We ran LAK on InGa2P3 (P3m1) (at 1.5 GPa) and found that its calculated smallest direct gap is 1.991 eV.
Measurements on LiCl (rock salt, Fm-3m) at ambient pressure find a band gap of 9.4 eV (mostly low-temperature values). When hexagonal LiCl (P63mc) (at 3 GPa) is calculated with HSE06@PBE, the calculated smallest direct gap is 7.518 eV.
We ran HSE06@PBE on a sheet of CdInAlS4 and found that its calculated smallest direct gap is 1.916 eV.
We ran r²SCAN+D3(BJ) on trigonal Sn2S3Se (P3m1) (-1% biaxial strain in the (0001) plane) and found that its calculated smallest direct gap is 1.343 eV.